PET-OMat-S (machine-learned potential) predicts that NbW5Mo in Fmm2 (+1% biaxial strain in the (010) plane) has a volume per atom of 16.6 A^3/atom.